First-principles data

compound, space group, theory, DOS(E_F) [per eV per atom]
Ba2Mg15In2, R-3m, r²SCAN, 0.30
hexagonal NiV₄GeC₂, P6̄m2, r²SCAN, 0.50